First-principles data

formula, symmetry, case, theory, remark, result
In6NP4As, R3, -1% biaxial strain in the (0001) plane, GFN1-xTB (tight binding), -, "energy relative to the unstrained cell 1.794 meV/atom; mean in-plane stress, positive in tension -1.160 GPa"
Ta2O5, Cmmm, +1.5% shear strain between [001] and [100], CHGNet 0.3.0 (machine-learned potential), -, energy relative to the unstrained cell 0.459 meV/atom; shear stress 0.694 GPa
trigonal GST147, -, "+2.4% uniaxial deformation along [1-100], cell otherwise fixed", r2SCAN+rVV10, -, "energy relative to the unstrained cell 4.512 meV/atom; uniaxial stress, positive in tension 1.853 GPa"
L10 AuCu, No. 123, [100] axis strained uniaxially by -2%, rMS-RPBEl, doubtful, energy relative to the unstrained cell 2.697 meV/atom
LaYMo2N6, Amm2, -1.5% biaxial strain in the (010) plane, SevenNet-0 (machine-learned potential), -, "energy relative to the unstrained cell 2.743 meV/atom; mean in-plane stress, positive in tension -1.988 GPa"
FeSeS, No. 31, shear strain of +0.75% between the [010] and [001] directions, r²SCAN, -, energy relative to the unstrained cell 0.338 meV/atom; shear stress 0.969 GPa
CsVOBrCl3, No. 1, +2% isotropic strain within the (100) plane, GGA-PBEsol, -, "energy relative to the unstrained cell 0.714 meV/atom; mean in-plane stress, positive in tension 0.194 GPa"
BaSr2ZnSi2O8, No. 164, -1.5% isotropic strain within the (11-20) plane, PET-OMat-S+D3(BJ) (machine-learned potential), -, "energy relative to the unstrained cell 4.168 meV/atom; mean in-plane stress, positive in tension -3.448 GPa"
ScAl3N4, P3m1, -0.5% biaxial strain in the (0001) plane, vdW-DF2, -, "energy relative to the unstrained cell 0.705 meV/atom; mean in-plane stress, positive in tension -1.781 GPa"
rock-salt burnt lime, No. 225, +2% isotropic strain within the (110) plane, PET-OMat-S+D3(BJ) (machine-learned potential), -, "energy relative to the unstrained cell 7.950 meV/atom; mean in-plane stress, positive in tension 4.560 GPa"
Ni2In3, No. 164, +1% isotropic strain within the (11-20) plane, PET-OMAD-S (machine-learned potential), -, "energy relative to the unstrained cell 1.922 meV/atom; mean in-plane stress, positive in tension 1.741 GPa"
barium trisulfide, No. 113, +1% isotropic strain within the (001) plane, DFT-LDA, -, "energy relative to the unstrained cell 0.953 meV/atom; mean in-plane stress, positive in tension 0.896 GPa"
Mg2CdZnO4, No. 121, +2.4% isotropic strain within the (001) plane, GGA-PBEsol, -, "energy relative to the unstrained cell 3.127 meV/atom; mean in-plane stress, positive in tension 1.557 GPa"
Co4Ni, Immm, +2.4% biaxial strain in the (100) plane, PET-OMat-S (machine-learned potential), -, "energy relative to the unstrained cell 14.64 meV/atom; mean in-plane stress, positive in tension 8.776 GPa"
MgHg4S4Se, R3m, -1.6% biaxial strain in the (0001) plane, r²SCAN, -, "energy relative to the unstrained cell 3.773 meV/atom; mean in-plane stress, positive in tension -1.452 GPa"
MgBeZn2Te4, No. 160, -1.6% isotropic strain within the (10-10) plane, MACE-MPA-0 (machine-learned potential), -, "energy relative to the unstrained cell 4.015 meV/atom; mean in-plane stress, positive in tension -1.391 GPa"